First-principles data

## corundum (aluminum oxide), substitutional P on the Al site, charge -2, P relaxed off the site, no free-carrier scattering, 1e20 defects/cm³, averaged over directions
PBEsol (partly with r2SCAN force constants) + T-matrix and Boltzmann transport results
remark: the same calculation in r2SCAN missed its lab check on dopants that give free carriers
lattice thermal conductivity at 300 K with defect scattering from the mass difference only: 36.4 W/mK

## rutile germania (#136), substitutional Si on the Ge site, neutral
HSE06 results
minimum principal value of the onsite force-constant tensor Φ_ii of the silicon atom: 17.8 eV/Å²
intermediate principal on-site spring constant k_mid of silicon: 25.3 eV/Å²
on-site IFC of Si (stiffest axis): 34.3 eV/Å²

## sinoite (disilicon dinitride oxide), O vacancy next to substitutional Al on the Si site, charge +1, atom: Si with 3 N at 1.65 Å, 2.2 Å from the defect
HSE06 ΔSCF on r2SCAN geometries results
remark: such values missed their lab check; the frozen core may make Si's shifts 10 to 20% too large
Si 2p core-level shift relative to the perfect crystal: 1.39 eV

## diamond-cubic germanium (#227), O interstitial next to a H interstitial, at the measured lattice, charge +1, C2 symmetry, local vibrational mode: the 3rd highest of 5
r²SCAN results
harmonic wavenumber: 645 cm^-1
ω_harm (64-site cell, 1 k-point): 642 cm^-1
wavenumber ν̃ in the harmonic approximation for ²H on the defect's H site: 616 cm^-1
harmonic wavenumber after ¹⁶O → ¹⁸O isotopic substitution of the defect's oxygen: 613 cm^-1

## F on O's site in amorphous In-Zn oxide (In:Zn = 1:3), at an O site originally bonded to Zn at 1.95 Å, Zn at 1.98 Å, Zn at 2.01 Å, In at 2.22 Å
HISS results
remark: a learned potential made the glass; not checked against measurements; one site in one model
O-vacancy filling reaction energy vs. ½F2 (q_empty = 0, q_filled = +1, E_F at CBM, favorable below zero): -4.49 eV
O-vacancy filling reaction energy vs. ½F2 (q_empty = +2, q_filled = +1, E_F at CBM, favorable below zero): -6.20 eV

## hydrolysis of the Si–N bond in the silicon nitride cluster model Si(NH2)3-NHSi(OH)3 by water in aqueous solution, 3 further explicit waters, in pure water, an alternative to the lowest path found, associative path
LC-ωPBE-D3(BJ)/SMD//B3LYP-D4 results
remark: this method missed its lab check; ωB97M-V's Si-N barriers are far below those from measured etch rates
Gibbs free energy barrier at 25 °C (largest rise from the reactants or any preceding minimum): 61.7 kJ mol⁻¹

## gas-phase reaction of Ir(acac)(CO)2 with BCl3 to give IrCl(CO)2 and BCl2OC(CH3)(CHC(CH3)(O)) by ligand exchange, acac: acetylacetonate
r2SCAN-D4//ωB97X-D3(BJ) results
remark: not checked against measurements
molar reaction enthalpy Δ_rH at T = 298 K: -7.5 kJ mol⁻¹

## one Cu dopant at a first-layer Mo lattice site of the Mo(110) slab
r2SCAN+rVV10 on rescaled rev-vdW-DF2 geometries results
remark: the same calculation in rev-vdW-DF2 missed its lab check on pure metals
ΔE_sub (Cu from Cu(s), Mo to Mo(s)): 0.23 eV
segregation energy ΔE_seg referenced to a like site 4.4 Å beneath the surface (negative values favour this site): -0.94 eV